We ran r2SCAN+rVV10 on ScZr [P-6m2] and found that its density is 4.77 g/cc, its ΔE vs. competing phases is 40 meV per atom, its atomization energy per atom is 5.07 eV/atom and its density of states at the Fermi energy is 1.26 per eV per atom. We ran r2SCAN+rVV10 on TlNdS₂ [R3̄m] and found that its density is 6.19 g/cc and its ΔE vs. competing phases is -10 meV per atom. We ran r2SCAN+rVV10 on MgZnGe [P4/nmm] and found that its density is 5.06 g/cc, its ΔE vs. competing phases is 55 meV per atom, its atomization energy per atom is 2.64 eV/atom and its density of states at the Fermi energy is 0.22 per eV per atom. We ran r²SCAN on Mg2Fe2Ge2N [C2/m] (no spin) and found that its density is 5.35 g/cc, its atomization energy per atom is 3.69 eV/atom and its density of states at the Fermi energy is 0.42 per eV per atom. We ran r²SCAN on ThCr2Si2-type PuCo₂Si₂ and found that its density is 9.47 g/cc, its ΔE vs. competing phases is -102 meV per atom, its atomization energy per atom is 5.04 eV/atom and its density of states at the Fermi energy is 0.28 per eV per atom. We ran r²SCAN on Sr₃Al₅ [P6₃/mmc] and found that its density is 3.13 g/cc, its ΔE vs. competing phases is 1 meV per atom, its atomization energy per atom is 3.21 eV/atom and its density of states at the Fermi energy is 0.35 per eV per atom. When Ti₁₅OsS₃₂ [Cm] is calculated with r²SCAN, the density is 3.41 g/cc, the ΔE vs. competing phases is 42 meV per atom and the atomization energy per atom is 5.00 eV/atom. We ran r²SCAN on CoNbO₄ [C2/m] and found that its density is 5.10 g/cc, its ΔE vs. competing phases is 38 meV per atom and its atomization energy per atom is 5.95 eV/atom. We ran r²SCAN on GaGeO₃ [P3̄1m] and found that its density is 5.08 g/cc, its ΔE vs. competing phases is 44 meV per atom and its atomization energy per atom is 4.87 eV/atom. When VPd₆Au [Fm3̄m] is calculated with r²SCAN, the density is 12.13 g/cc, the ΔE vs. competing phases is 60 meV per atom, the atomization energy per atom is 4.23 eV/atom and the density of states at the Fermi energy is 0.95 per eV per atom. When ThFe₄Al₈ [I4/mmm] is calculated with r²SCAN, the density is 5.69 g/cc, the ΔE vs. competing phases is -37 meV per atom, the atomization energy per atom is 4.46 eV/atom and the density of states at the Fermi energy is 0.49 per eV per atom. When Mn₃Si₂Se₆ [P3̄1c] is calculated with r2SCAN+rVV10, the density is 4.76 g/cc, the ΔE vs. competing phases is -2 meV per atom and the atomization energy per atom is 4.01 eV/atom.